Within r²SCAN+rVV10, the (111) surface of In2BiAs in P-4m2 (remark: perhaps lowered by a distortion) is found to have a γ_surf of 0.60 J/m^2. LaPd2Ga3 in P6/mmm (gap: HSE06, wavelength: 193, period: 100, width: 30, height: 150) was studied in Meep, on PBEsol, where its extinction ratio of the wire grid at 193 nm equals 18.7 dB and its transmission of the wire grid at 193 nm equals 31 %. LaPO4 in P2_1/c was studied in r2SCAN meta-GGA, where its theoretical density equals 5.04 g/cm³ and its cohesive energy per atom equals 6.40 eV atom⁻¹. Experiment gives it a density of 5.08 g/cm³ (monazite, calculated from cell). Within r2SCAN meta-GGA, Y5GaS4 in I4/m is found to have a r2SCAN λ⟨ω²⟩ with spin-orbit correction where applied of 147 meV² and an ω_log (r2SCAN, with any SOC correction) of 19.6 meV. Within r²SCAN+U, Mg30MnNbO32 in P4/mmm is found to have a shear modulus of 126 GPa and a tensile modulus of 301 GPa. V5GaC2 in Immm was studied in r²SCAN+rVV10, where its shear modulus equals 116 GPa and its tensile modulus equals 300 GPa. SrCu2O2 in I4_1/amd was studied in a fit to the RPA's screening (on r²SCAN's bands), where its inverse screening length equals 1.34 Å⁻¹. Zr5Pb3Sn in P6_3/mcm was studied in r2SCAN meta-GGA, where its electron-phonon resistivity at 300 K equals 49.6 μΩ·cm. Within r²SCAN+U, Cu5(SeO3)4Cl2 in P2_1/c is found to have a magnetization M of 0.00 μB/atom. Ge2SeS in P-1 was studied in AMSET without the carriers' screening of phonons (r²SCAN's bands fitted to HSE06's, with spin-orbit coupling), where its thermoelectric power from AMSET for 10¹⁹ holes/cm³ at 600 K equals 431 μV K⁻¹, its polar optical phonon scattering rate of holes in the pure crystal at 600 K equals 122.1 per ps, its relative contribution of polar optical phonons to hole scattering in the pure crystal at 600 K equals 89 % and its AMSET-predicted p-type electrical conductivity at a carrier density of 10¹⁹ cm⁻³ and T = 600 K equals 19 S/cm. cubic La2O3 in Ia-3 was studied in r²SCAN+rVV10, where its formation enthalpy equals -3.72 eV atom⁻¹. When La2O3 (hexagonal, P-3m1) is measured, the formation enthalpy is -428.7 kcal/mol (298.15 K). Within r2SCAN meta-GGA, ordered In0.5Al0.5N in P3m1 is found to have a highest principal lattice thermal conductivity (LTC) at room temperature from an r2SCAN phonon BTE calculation of 98.93 W m⁻¹ K⁻¹.